DFT results

crystal; symmetry; case; experiment; functional; remark; net moment [μB per atom]
RaSrCaFeSe6; F-43m; -; -; PBEsol; -; 0.26
Rh2CoPtAl4; R-3m; -2% isotropic strain within the (0001) plane; -; PBEsol; -; 0.11
PtCuF4; Immm; -; -; r2SCAN; -; 0.11
NiAlSn; F-43m; with the lattice vectors of NiAlGe; -; PBEsol; -; 0.00
Hf4Fe3Rh; P4/mmm; -; -; HSE06; -; 0.58
Ti3Co3RuAl; C2221; +6.75% shear strain between [100] and [010]; -; r2SCAN; -; 0.25
Mn5B6; Cmmm; spin-polarized, FM; -; PBEsol; -; 0.70
MnPt3; P4/mmm; -; MnPt3 (Cu3Au type, Pm-3m): saturation moment per atom = 1.01 μB (0 K, ordered state); LDA; not the ground state; 0.87